A neutral zinc antisite on the cadmium site (ZnCd) in CdZn2Se3 (space group I-4m2) (30-atom cell) was studied in DD-RSH-CAM, where its calculated largest eigenvalue gap in the neighborhood of the Fermi level equals 2.413 eV and its calculated E_LUMO − E_HOMO equals 2.413 eV.
Within r²SCAN, Y2AgCu4Ga3 (space group P-4m2) is found to have a lattice constant a of 4.108 Å and a length of lattice vector c of 10.21 Å.
WRh3 (space group Pmmn) was studied in HLE17, where its density of states N(E) averaged over approximately EF ± 0.2 eV equals 0.901 states/eV per atom.
the Ag2CdSiS2Se2(110) surface (space group Fmm2) (14.1 Å film) was studied in PBEsol, where its E_vac − E_VBM equals 5.9 eV.
Ni3AgCu2Al8 (space group Pm) was studied in PBEsol, where its mass per unit volume equals 5.461 g/cm3, its mean nearest-neighbor separation equals 2.512 Å, its length of lattice vector c equals 14.34 Å, its lattice parameter β (conventional cell) equals 96.64 degrees, its average distance between Ag and its 12 nearest neighbours equals 2.716 Å and its average distance between Ni and its 12 nearest neighbours equals 2.645 Å.
Within HSE06, the BaHfAu2Ga2(11-20) surface (space group P-6m2) (8.9 Å film) is found to have a density of states N(E) averaged over approximately EF ± 0.2 eV of 0.547 states/eV per atom.
the VW(001) surface (space group Fd-3m) (12.2 Å film) was studied in AM05, where its work function φ equals 3.1 eV.
Within HSE06, the Cu2In2Sb(100) surface (space group C2/m) (17.2 Å film) is found to have a density of states N(E) averaged over approximately EF ± 0.2 eV of 0.297 states/eV per atom.
Within r²SCAN+rVV10, indium replacing nickel (InNi) in Ca2NiN2 (space group I4/mmm) (1 in 6) (remark: doubtful: the moment doesn't fit the electron count, so bands are partly filled on this k-mesh) is found to have a total spin magnetic moment of the cell of 1.492 μB and a largest atomic spin magnetic moment of 1.126 μB.
Zinc replacing indium (ZnIn) in Mg2InGa (space group P4/mmm) (25% Zn) was studied in HSEsol, where its density of states N(E) averaged over approximately EF ± 0.4 eV equals 0.295 states/eV per atom.
Within r²SCAN, a neutral zinc-site vacancy (VZn) in BeZnSe2 (space group P-4m2) (32-atom cell) (remark: doubtful: the moment doesn't fit the electron count, so bands are partly filled on this k-mesh) is found to have a total spin magnetic moment of the cell of 1.624 μB and a largest atomic spin magnetic moment of 0.183 μB.
Within PBEsol, WMo2Al (space group P42/mmc) is found to have a B0 of 249 GPa.
Within PBEsol, VRhNi2 (space group P4/mmm) is found to have a density of states N(E) averaged over approximately EF ± 0.4 eV of 1.096 states/eV per atom, a shear modulus (VRH average) of 128.4 GPa, a polycrystalline Young's modulus (Hill) of 329.7 GPa, a c11 of 373.1 GPa, a c12 of 207.7 GPa and a c13 of 189.1 GPa.
Cu3AgPb2Te6 (space group P1) was studied in PET-MAD-S 1.6 (machine-learned potential), where its transverse acoustic velocity vT in polycrystalline form equals 1.258 km/s and its Debye temperature derived from elastic moduli equals 134.5 K.
Within r²SCAN, phosphorus replacing tellurium (PTe) (site 7 of 8) in Hg10SSeTe8 (space group P1) (1 in 16) is found to have a lattice constant a of 4.552 Å, a b lattice parameter of 7.863 Å, a length of lattice vector c of 18.74 Å, a mean dopant–neighbour distance over the 4 closest atoms of 2.473 Å and a ΔV/V (per-atom volumes) of -2.003 %.
Within r²SCAN+D3(BJ), the ZrPtSi(10-10) surface (space group P-62m) (15.1 Å film) is found to have a work function φ of 4.5 eV.